{"formula": "ordered Na0.5Li1.5MnBr2Cl2", "sg": "Pm, no. 6", "xc": "DFT-PBEsol", "remark": "doubtful", "hole effective mass m_h* harmonically averaged over directions [m0]": 2.288}
{"formula": "FeNi3P2(110)", "sg": "C2/c, no. 15", "case": "slab thickness = 13.5 Å", "xc": "HSE12s", "calculated electronic band gap [eV]": 0.00}
{"formula": "Ti4InC2P", "sg": "P-6m2", "case": "(11-20) surface, 7.8 Å film", "xc": "DFT-HSE06", "workfunction [eV]": 3.69}
{"formula": "KCuTe(11-20)", "sg": "P-6m2, no. 187", "case": "slab thickness = 15.4 Å", "xc": "HLE16", "E_vac − E_VBM [eV]": 4.78}
{"formula": "Ti2TaGe(110)", "sg": "P4/mmm, no. 123", "case": "slab thickness = 11.7 Å", "xc": "DFT-HSE06", "calculated electronic band gap [eV]": 0.00}
{"formula": "Zr4NbZn5(110)", "sg": "P4/mmm, no. 123", "case": "slab thickness = 9.5 Å", "xc": "HSEsol", "calculated electronic band gap [eV]": 0.00}
{"formula": "ordered InGaS1.5Se1.5", "sg": "Cm, no. 8", "case": "neutral vacant In site (VIn) (5-fold site), 30-atom supercell, referenced to the pure elements", "xc": "DFT (LDA)", "remark": "doubtful: it includes the strain energy of another functional's geometry", "defect formation enthalpy ΔH_f [eV]": 2.39}
{"formula": "VNi", "case": "slab cut parallel to the (110) plane, around 9 Å thick, {100} surface in the parent cubic setting, substitutional Pd on the outermost Ni sites", "xc": "DFT-PBEsol", "electronic DOS in a window of about ±0.2 eV centered on the Fermi energy [states/eV per atom]": 1.353}
{"formula": "Co4AgAl5", "sg": "P4/mmm", "case": "(110) surface, 6.0 Å film", "xc": "DFT-r2SCAN", "average nearest-neighbor distance [Å]": 2.452, "vertical distance between the film's topmost and bottommost nuclei [Å]": 4.172, "shortest nearest-neighbor distance [Å]": 2.376}
{"formula": "Zr7Te", "sg": "Fm-3m, no. 225", "xc": "r²SCAN+SOC", "electronic DOS in a window of about ±0.4 eV centered on the Fermi energy [states/eV per atom]": 1.127}
{"formula": "TiIrCuAl6", "sg": "P4mm", "case": "neutral Al vacancy (next to 6 Al, 2 Cu and 2 Ir), 36-atom cell, from the pure elements", "xc": "BLYP", "remark": "doubtful: it includes the strain energy of another functional's geometry", "defect formation enthalpy ΔH_f [eV]": 0.56}
{"formula": "ordered In0.75Ga0.25As", "sg": "P3m1, no. 156", "xc": "PBEsol+D3(BJ)", "remark": "doubtful: it includes the strain energy of another functional's geometry", "formation energy per atom [eV atom⁻¹]": -0.12}
{"formula": "NH4At(110)", "sg": "P-43m, no. 215", "case": "slab thickness = 12.3 Å", "xc": "HISS", "electron affinity (EA) [eV]": 2.16}
{"formula": "FeCoPdNi", "sg": "P4mm", "xc": "PET-OMat-S (machine-learned potential)", "elastic modulus C44 [GPa]": 106.0, "ν_H": 0.295, "polycrystalline longitudinal elastic wave velocity v_l [km/s]": 5.382, "shear sound speed (polycrystalline) [km/s]": 2.901, "Θ_D (elastic) [K]": 417.3}
{"formula": "InSnTe", "case": "substitutional Ga on the Sn site (GaSn) in a sheet, 1 of 8 replaced", "xc": "DFT-PBEsol", "remark": "doubtful", "workfunction [eV]": 4.87}
{"formula": "TiNi2Cu", "sg": "Pmmn", "case": "(001) surface, 13.1 Å film", "xc": "HLE17", "calculated electronic band gap [eV]": 0.00}